DFT results

At the r²SCAN+rVV10 level, the (11-20) surface of LaAuCu2 (R3m) (6.4 Å film) shows a work function Φ of 3.50 eV.

According to v2-sregTM, a slab cut parallel to the (111) plane of BPd6Zn2 (around 9 Å in thickness, indices relative to the ordered structure's axes, outermost Pd exchanged for Pt) has a work function Φ of 5.40 eV.

At the r²SCAN+D3(BJ)-ATM level, the (0 1 0) surface of BrCuI2 (P21/m) (thickness t = 11.9 Å) (remark: doubtful: a missing or small moment may come from starting with too little spin, or none) shows a work function Φ of 6.61 eV.

According to DFT (PBEsol), the (0 0 1) surface of AgAlZr (Cmcm) (thickness t = 10.8 Å) has a work function Φ of 4.01 eV.

According to HSE03, the (100) surface of Ta3Ge2 (P4/mbm) (13.6 Å film) has a work function Φ of 4.37 eV.

According to HSE06 hybrid DFT, the (1 0 1) surface of MnTa4 (I4/m) (thickness t = 8.6 Å) has a work function Φ of 3.47 eV.

According to HSE06 hybrid DFT, the (010) surface of LiO3 (Imm2) (7.5 Å film) (remark: doubtful) has a work function Φ of 6.66 eV.

At the BEEF-vdW level, the (010) surface of Co2Pt6Ni (Fmmm) (5.6 Å film) shows a work function Φ of 5.58 eV.

According to r2SCAN meta-GGA, the (11-20) surface of Ti2Ni3Cu (P-3m1) (8.3 Å film) has a work function Φ of 4.26 eV.

According to HISS, the (0 1 0) surface of Mg2NiRhSb2 (Ibam) (thickness t = 18.6 Å) has a work function Φ of 4.14 eV.

According to vdW-DF-cx, the (001) surface of ZrTiC (C2/m) (10.8 Å film) has a work function Φ of 2.58 eV.

According to r2SCAN meta-GGA, the (1 1 0) surface of CoMoNb2 (P4/mmm) (thickness t = 6.7 Å) (remark: doubtful) has a work function Φ of 4.58 eV.

At the TM level, the (0 1 0) surface of Sb4Se3Te3 (Immm) (thickness t = 12.1 Å) shows a work function Φ of 4.19 eV.

According to DFT (PBEsol), the (0 0 1) surface of Au2CuNiSn2 (Immm) (thickness t = 12.7 Å) has a work function Φ of 4.61 eV.

At the r2SCAN meta-GGA level, the (1 0 1) surface of Au4Nb (I4/m) (thickness t = 10.5 Å) shows a work function Φ of 5.15 eV.

According to r2SCAN meta-GGA, the (11-20) surface of Rh3Cu (R-3m) (6.7 Å film) has a work function Φ of 4.56 eV.

According to r²SCAN+rVV10, the (10-10) surface of CoAg (P-3m1) (9.3 Å film) has a work function Φ of 4.69 eV.

At the r2SCAN meta-GGA level, the (11-20) surface of HfNTi (P3m1) (thickness t = 15.5 Å) shows a work function Φ of 3.14 eV.

At the DFT (PBEsol) level, the (1 1 0) surface of NbRh3Ti2 (P4/mmm) (thickness t = 8.2 Å) shows a work function Φ of 4.29 eV.

According to r2SCAN meta-GGA, the (0 1 0) surface of O4WY (C2/c) (thickness t = 10.9 Å) has a work function Φ of 3.45 eV.

At the r²SCAN+D3(BJ)-ATM level, a Ga dopant on a Sn site (site 2 of 2) in a sheet of HfPtSe8Sn2 (substituted fraction x = 1/6) shows a work function Φ of 6.01 eV.

According to HSE06 hybrid DFT, the (1 1 0) surface of AuRu2Y3 (P4/mmm) (thickness t = 4.8 Å) has a work function Φ of 2.86 eV.

According to DFT (PBEsol), the (100) surface of SrPdCuAsSb (P4/nmm) (9.0 Å film) has a work function Φ of 4.06 eV.

At the SOGGA level, the (0 1 0) surface of Ca3Si4Zn2 (C2/m) (thickness t = 4.1 Å) shows a work function Φ of 3.64 eV.